[RPBE ΔSCF on r2SCAN+rVV10 geometries] Ir(111) with a quarter monolayer of O adsorbed at fcc hollows in a (2×2) pattern, surface Ir atom (bonded to O and 9 Ir, and to C of the adsorbate; 1.0 Å below the adsorbate-free surface's top heavy atom) beside intact adsorbed CoCp(CO)2, surface coverage 0.98 nm⁻² (remark: its lab check passed, but had no case like this; at best metastable, as a reacted form is lower; a bond of the surface opens): Ir 4f7/2 core-level binding energy relative to EF (calibrated against one experimental peak) = 61.05 eV, binding energy offset of the iridium 4f7/2 photoemission peak from the substrate's own peak = 0.24 eV